Computed values

NiZrF6 (Fm-3m), biaxially strained by +1.5% in the (001) plane by DFT-HSE06 (remark: without LO-TO splitting) -> highest-frequency Γ mode without LO–TO splitting 649 cm⁻¹
CsRbLi4As2 (Pmm2) by MVS (remark: doubtful) -> hole conductivity effective mass (directional harmonic mean) 0.541 m_e
Mg3Al2O6 (R3m), cell parameters taken from Mg3Ga2O6 by GAM -> calculated E_gap 3.57 eV
TiPt2O6 (P-31m) by DFT-r2SCAN -> ΔE_f -1.46 eV per atom
Au2NiSn (P4/mmm) by BLYP -> density of states within about 0.2 eV of the Fermi energy 0.848 states/eV per atom, average Fermi velocity 3.851 10⁵ m/s
LiH4WNS4 (I-4) by rVV10 (remark: without LO-TO splitting) -> highest-frequency Γ mode without LO–TO splitting 3246 cm⁻¹
ScAlCO (P6_3mc) by MS0 -> ΔE_f -1.89 eV per atom
Na2Li2SrP2 (R-3m) by r2SCAN+D3(BJ)-ATM -> average electron effective mass 0.42 m_e
Be2ZnHgS4 (P-42m), biaxially strained by -0.5% in the (001) plane by DFT-PBEsol -> calculated E_g^dir 1.866 eV
Sn2PbSSeTe (I4mm) by revTPSS -> volume 28.3 Å³/atom
Cu2GaTlS4 (I-42m) by DFT-PBEsol -> c44 39.66 GPa, VRH Poisson's ratio 0.334, longitudinal sound speed in the polycrystalline material 4.545 km s⁻¹, polycrystalline transverse sound velocity 2.270 km s⁻¹, Debye temperature from elastic constants 279.6 K
RbY2InS4 (P-6m2), biaxially strained by -1% in the (11-20) plane by DFT-PBEsol -> E_strained − E_unstrained 1.516 meV per atom, avg. in-plane stress (+ = tension) -0.961 GPa
Fe3Al (Fm-3m) by revTPSS -> calculated E_gap 0.00 eV [experiment: band gap 0 eV (metallic, no gap)]
face-centered cubic Ir, biaxially strained by +1.6% in the (111) plane by DFT-PBEsol -> ρλ figure of merit for basal-plane transport 3.676 10⁻¹⁶ Ω m², c-axis resistivity–mean free path product 3.862 10⁻¹⁶ Ω m², E_strained − E_unstrained 17.74 meV per atom, avg. in-plane stress (+ = tension) 12.16 GPa
RbH2I (Pmmn) by BEEF-vdW (remark: doubtful: it relaxed to a cell whose proportions differ from the given one's by over 8%) -> ΔE_f -0.85 eV per atom
W3NbMo2Ru3Ni3 (P-1) by DFT-r2SCAN -> mass per unit volume 13.02 g/cm³, mean NN distance 2.670 Å, lattice parameter a 5.401 Å, unit-cell edge length b 5.405 Å, unit-cell parameter c 6.626 Å, mean interatomic distance between molybdenum and its 12 nearest neighbouring atoms 2.696 Å
B3NP2 (Imm2) by DFT-PBEsol -> lowest q = 0 optical phonon frequency ν_opt (minus sign if imaginary) 286.9 cm⁻¹
BeAg2GeS4 (I-4) by PET-OMAD-S (machine-learned potential) -> c44 26.58 GPa, VRH Poisson's ratio 0.356, longitudinal sound speed in the polycrystalline material 4.718 km s⁻¹, polycrystalline transverse sound velocity 2.232 km s⁻¹, Debye temperature from elastic constants 279.2 K
BeCd2Zn2Te5 (Imm2) by DFT-r2SCAN -> mass per unit volume 5.580 g/cm³, mean NN distance 2.645 Å, lattice parameter a 4.352 Å, unit-cell edge length b 4.352 Å, unit-cell parameter c 31.51 Å, Be-site bond length averaged over the 4 nearest neighbours 2.532 Å
Co2InGe2 (P-3m1) by vdW-DF-cx -> ΔE_f -0.10 eV per atom
GaB3As3Sb (P3m1) by PET-OMAD-S (machine-learned potential) -> ΔE_f 0.15 eV per atom
Sc3Pd2Zn3 (P-62m) by HSE12s -> calculated E_gap 0.00 eV
Hf2Pt3Al (R-3m) by DFT-HSE06 -> calculated E_gap 0.00 eV
Cd4HgZnSe6 (P3m1) by DFT-HSE06 -> calculated E_gap 1.05 eV